{"formula": "orthorhombic HfNbTi2Si4", "sg": "Pmmm", "case": "at 2 gigapascals", "xc": "LDA", "electronic density of states near the Fermi level (within about 0.2 eV) [states/eV per atom]": 0.569}
{"formula": "trigonal cobalt disilicide", "sg": "P-3m1", "case": "at 4 gigapascals", "xc": "PBEsol", "electronic density of states near the Fermi level (within about 0.2 eV) [states/eV per atom]": 0.520, "⟨vF⟩ [10⁵ m/s]": 4.549}
{"formula": "rock-salt scandium nitride", "case": "[110] axis strained uniaxially by -2.4%", "xc": "PBEsol", "electronic density of states near the Fermi level (within about 0.2 eV) [states/eV per atom]": 0.032, "strain-induced change in total energy [meV/atom]": 8.610, "axial stress under uniaxial loading (tensile positive) [GPa]": -10.19}
{"formula": "Ti2SiGe", "sg": "P2/m", "xc": "PBEsol", "electronic density of states near the Fermi level (within about 0.2 eV) [states/eV per atom]": 0.559}